{"compound": "ZrHfSi2", "space_group": "Pmn21", "method": "WC", "DOS near E_F (about ±0.4 eV) [states/eV per atom]": 0.302}
{"compound": "TiTaRuCo3", "space_group": "R3m", "method": "BEEF-vdW", "DOS near E_F (about ±0.4 eV) [states/eV per atom]": 1.421}